We ran M11-L on Ag2Te2Se (space group C2/m) (-1.5% biaxial strain in the (001) plane) and found that its density of states within about 0.2 eV of the Fermi level is 0.592 states/eV per atom.